PBEsol+DMFT run on CrAg3S4 (space group Fmm2) finished: maximum dynamically screened moment of a d shell in the paramagnetic state = 1.032 Bohr magnetons, largest instantaneous d-shell moment m_inst = 2.144 Bohr magnetons, m*/m_band = 1.908